DFT results

NbMo₂Se₄Te₂, neutral Te_Se defect (next to 2 Mo and 1 Nb) in a sheet, 27-atom simulation cell | DFT-HSE06 (remark: doubtful) | work function: 5.4 eV
Nb₂IrPd (P4/mmm, tetragonal) | DFT-r2SCAN | formation energy: -0.5 eV/atom
CdSnO₃ (cadmium metastannate) (R3c, rhombohedral), (112̄0) surface plane, 8.3 Å thin film | GAM (remark: doubtful: it includes the strain energy of another functional's geometry) | surface energy: 0.9 J/m2
Y₂ZrIr₃ (P6₃/mmc, hexagonal), (101̄0) surface plane, 4.9 Å thin film | DFT (LDA) (remark: doubtful: it includes the strain energy of another functional's geometry) | surface energy: 2.3 J/m2
CsCl-type TiRu, Mn_Ru defect, site fraction 1/16 | DFT-HSE06 (remark: doubtful: the average over energy may be far from the value at the Fermi level itself, and can even change the other way) | density of states within about 0.4 eV of the Fermi level: 0.152 states/eV per atom
Ca₂NbN₃ (C2/c, monoclinic) | DFT-HSE06 | hole mass (harmonic mean over directions): 0.559 m_e
AgCu2AuSn2 (Cmcm), (010) surface, 18.9 Å film | r2SCAN+SOC | density of states within about 0.2 eV of the Fermi level: 0.327 states/eV per atom
NbCrN (P4/nmm), P substituting for N, 1 in 8 | vdW-DF3-opt1 (remark: doubtful: it includes the strain energy of another functional's geometry) | substitution energy: 4.4 eV
ZrMn₆AlSn₅ (P6̄m2, hexagonal), neutral Al_Sn defect (site 3 of 4), 39-atom simulation cell | DFT-r2SCAN (remark: doubtful) | net spin moment of the cell: 41.19 μB
ScZn₂Ga₂ (I4/mmm, tetragonal), (1 0 0) surface plane, 3.9 Å thin film | r2SCAN+rVV10 | surface energy: 1.4 J/m2
Nb₄PdPt₃Ge₄ (Pm, monoclinic) | PET-OMat-S (machine-learned potential) | bulk modulus: 193 GPa
MnAl (manganese aluminum) (Pm3̄m, cubic), Pt_Al defect, site fraction 1/16 | DFT-r2SCAN | lattice constant a: 3.040 Å | mean distance from the doped site to its 8 nearest neighbours: 2.699 Å | change in volume per atom: 0.897 %
Y₂Sc₄P₂As₃Sb (Cm, monoclinic) | r2SCAN-L (remark: doubtful: it includes the strain energy of another functional's geometry) | energy of mixing from Sc6P2As3Sb and Y6P2As3Sb in the C2/m structure: 27.59 meV/atom
CaOCl (C2/m), sheet, 1 layer | r2SCAN+D3(BJ) | cleavage energy: 0.2 J/m2
Zr₄AuGaN₂ (P6̄m2, hexagonal), (112̄0) surface plane, 6.5 Å thin film | DFT-r2SCAN | work function: 3.1 eV
AuAg (P-3m1) | DFT-r2SCAN | formation energy: 0.0 eV/atom [experiment: Ag0.5Au0.5 (alloy, Fm-3m): formation enthalpy -0.95 kcal/mol (solid solution)]
TlCdSbCl6 (P312), (11-20) surface, 6.8 Å film | DFT-PBEsol | surface energy: 0.1 J/m2
Y₃Co (Pnma, orthorhombic), (0 0 1) surface plane, 9.3 Å thin film | r2SCAN+rVV10 | density of states within about 0.2 eV of the Fermi level: 1.240 states/eV per atom
Ti₃Nb₂Al₂ (R3̄m, rhombohedral), (0001) surface plane, 13.3 Å thin film | DFT-r2SCAN | density of states within about 0.2 eV of the Fermi level: 1.094 states/eV per atom
PbSnSTe (Cm, monoclinic), (0 1 0) surface plane, 4.3 Å thin film | DFT (LDA) | ionization potential: 4.8 eV
RhPd, (0001)-oriented film, film thickness ca. 9 Å, {0001} surface in the underlying hexagonal setting, Li substitution at the outermost Pd positions | DFT-HSE06 | density of states within about 0.2 eV of the Fermi level: 0.694 states/eV per atom
BaVS3 (Cmc21), (110) surface, 17.2 Å film | DFT-HSE06 | magnetic moment: 0.2 μB/atom
Hf₃RhCo₂Al₃, (101̄0)-oriented film, approximately 12 Å thick, indexed in the ordered unit cell, with Nb on the outermost Hf sites | DFT-r2SCAN | work function: 4.3 eV
Cd2ZnSSe2 (Cmc21) | DFT-PBEsol | calculated smallest direct gap: 0.909 eV